{"compound": "vacant O site near the amorphous SiO2/monolayer MoS2 interface", "system": "in a-SiO2, 5.1 Å from interface 1, site bonded to 2 Si, EF at the monolayer MoS2 VBM, referenced to molecular O2", "method": "r2SCAN+rVV10", "remark": "one site in one model; not checked against measurements", "E^f (q = +1) [eV]": 5.94, "E^f (q = 0) [eV]": 5.30}
{"compound": "amorphous InGaZnO4 with 6.9 OH per nm²", "system": "band of the Al-O stretch of OH bonded to Al, Ga and In (mixed with the Ga-O stretch of O bonded to Al, Ga and In; 2 modes per cell) at the reacting site after the step O-H* + O-AlMe2* → (O)2AlMe* + CH4 (earlier: AlMe3 monomer binds at O-H and loses Me as CH4), 1.2 nm² cell", "method": "PBEsol", "remark": "not checked against measurements; one small patch, and a learned potential made the glass; another conformer than in r2SCAN+rVV10; the product may have lower forms; rough, from few k-points", "in-plane infrared intensity Ix + Iy per cell [km/mol]": 320}